First-principles data

## a-Ga-Zn-O (cation ratio Ga:Zn = 2:1), Ga atom (bonded to 4 O; 3.89 Å from the defect) at interstitial H (charge -1; as H on metal; nearest metals Ga at 1.6 Å, Zn at 2.1 Å, Ga at 2.3 Å, Ga at 2.9 Å and Ga at 3.1 Å)
LAK on r2SCAN geometries results
remark: such values missed their lab check; a learned potential made the glass; usually not the lowest form at this charge; includes a lasting rearrangement of the glass
gallium-71 quadrupolar coupling C_Q: 9.3 MHz

## amorphous In-Ga-Zn oxide (In:Ga:Zn = 1:4:1), Ga atom (bonded to 5 O; 3.01 Å from the defect) at an O vacancy holding two H (charge 0; as two H on metals; the missing O was bonded to 3 Ga and 1 Zn; nearest metals Ga at 1.7 Å, Ga at 2.0 Å, Ga at 2.4 Å, Zn at 2.7 Å and Ga at 3.5 Å)
r2SCAN meta-GGA results
remark: such values missed their lab check; a learned potential made the glass
gallium-71 quadrupolar coupling C_Q: 12.3 MHz
quadrupolar asymmetry parameter ηQ: 0.66

## amorphous In-Ga oxide (In:Ga = 1:5), Ga atom (bonded to 4 O at 1.85 to 1.89 Å), defect-free, quenched sample 4
r2SCAN with semicore states results
remark: such values missed their lab check; a learned potential made the glass; the sign means little, as η is near 1
gallium-71 quadrupolar coupling C_Q: 12.8 MHz

## amorphous In-Ga-Zn-O (In:Ga:Zn = 3:2:1), Ga atom (bonded to 4 O; 3.72 Å from the defect) at an O vacancy holding one H (charge -1; as H on metal; the missing O was bonded to 1 In, 1 Ga and 2 Zn; nearest metals Ga at 1.8 Å, Zn at 2.1 Å, In at 2.4 Å, Zn at 2.7 Å and Ga at 3.2 Å)
LAK on r2SCAN geometries results
remark: such values missed their lab check; a learned potential made the glass; it may ionize in a larger cell; metals trap two of the electrons, and in HSE06 such forms are almost never as stable as charge +1
gallium-71 quadrupolar coupling C_Q: 14.3 MHz

## amorphous In-Ga-Zn oxide (In:Ga:Zn = 2:3:1), Ga atom (bonded to 5 O; 2.58 Å from the defect) at interstitial H (charge +1; as a hydroxyl; nearest metals Ga at 2.6 Å, Ga at 2.6 Å, In at 2.7 Å, Zn at 2.8 Å and Ga at 2.8 Å)
LAK on r2SCAN geometries results
remark: such values missed their lab check; a learned potential made the glass; includes a lasting rearrangement of the glass; the sign means little, as η is near 1
gallium-71 quadrupolar coupling C_Q: -22.7 MHz

## a-Ga-Zn-O (cation ratio Ga:Zn = 1:1), Ga atom (bonded to 5 O at 1.89 to 2.07 Å), no defects, quench #8
LAK on r2SCAN geometries results
remark: such values missed their lab check; a learned potential made the glass
gallium-71 quadrupolar coupling C_Q: 7.2 MHz

## a-Ga-Zn-O (cation ratio Ga:Zn = 5:1), Ga atom (bonded to 4 O at 1.79 to 1.89 Å) (the lower in coupling of 2 such), no defects, quench #8
LAK on r2SCAN geometries results
remark: such values missed their lab check; a learned potential made the glass; the sign means little, as η is near 1
gallium-71 quadrupolar coupling C_Q: -19.7 MHz

## amorphous Ga₂O₃ (a-Ga₂O₃), Ga atom (bonded to 6 O; to 5 O without the defect; 3.60 Å from the defect) at an O vacancy (charge +2; the missing O was bonded to 3 Ga; nearest metals Ga at 1.9 Å, Ga at 1.9 Å, Ga at 2.0 Å, Ga at 3.1 Å and Ga at 3.2 Å)
LAK on r2SCAN geometries results
remark: such values missed their lab check; a learned potential made the glass; the sign means little, as η is near 1
gallium-71 quadrupolar coupling C_Q: -19.5 MHz

## a-In-Ga-O (cation ratio In:Ga = 1:2), Ga atom (bonded to 4 O at 1.78 to 1.91 Å), no defects, quench #8
r2SCAN with semicore states results
remark: such values missed their lab check; a learned potential made the glass
gallium-71 quadrupolar coupling C_Q: 19.7 MHz